Simulation summary

When N on O's site next to N on O's site in HfZrO4 (space group Pc) (polar orthorhombic phase, Hf and Zr in alternate (001) planes, charge +1, spin 1/2, on the O site with 1 Hf and 2 Zr at a mean 2.11 Å and the O site with 1 Hf and 2 Zr at a mean 2.11 Å, about C1 symmetry, nucleus: Zr with 6 O at 2.11 to 2.34 Å and 1 N at 2.19 Å, 3.03 Å from the atom with the most spin) is calculated with DD-PBE0 on HSE06 geometries, the quadrupolar coupling constant of ⁹¹Zr is 22.8 MHz and the Voronoi spin population of the atom is 0.039 electrons. When a substitutional Ru impurity at the Zr site in monoclinic O2Zr (space group P2_1/c, No. 14) (charge -3, spin 1/2, about C1 symmetry, nucleus: Zr with 7 O at 2.01 to 2.30 Å and 1 Ru at 2.79 Å, 2.79 Å from the atom with the most spin) is calculated with DD-PBE0 on HSE06 geometries (remark: not checked against measurements; this charge is never the stable one), the quadrupolar coupling constant of ⁹¹Zr is -18.7 MHz. When the complex formed by a substitutional P impurity at the Si site and a substitutional F impurity at the O site in O4SiZr (space group I4_1/amd, No. 141) (charge +1, spin 1/2, about Cs symmetry, nucleus: Zr with 7 O at 2.11 to 2.27 Å and 1 F at 2.23 Å, 3.53 Å from the atom with the most spin) is calculated with HSE06 (remark: this charge is never the stable one), the quadrupolar coupling constant of ⁹¹Zr is -25.3 MHz, the η_EFG is 0.71, the Voronoi spin population of the atom is 0.013 electrons, the s-projected spin magnetization within the atom's PAW sphere is 0.003 electrons, the integrated p spin density inside the atomic PAW sphere is 0.001 electrons and the d contribution to the site's PAW-sphere spin magnetisation is 0.009 electrons.